Formula, Symmetry, Theory, Remark, Result
monoclinic Pt₂IrTeSe₅, "P2/m, no. 10", Boltzmann equation in r²SCAN, without scattering by electrons, lattice thermal conductivity anisotropy κ_max/κ_min at 300 K (r2SCAN) 13.0; r2SCAN phonon thermal conductivity κ_ph in the direction of poorest heat conduction at 300 K 2.94 W/m·K; mean κ_lat at T = 300 K obtained by solving the phonon Boltzmann equation with r2SCAN force constants 19.44 W/m·K
Sc2PdB3C3Bi, P3, Boltzmann equation in r²SCAN, without scattering by electrons, lattice thermal conductivity anisotropy κ_max/κ_min at 300 K (r2SCAN) 27.6; r2SCAN phonon thermal conductivity κ_ph in the direction of poorest heat conduction at 300 K 1.02 W/m·K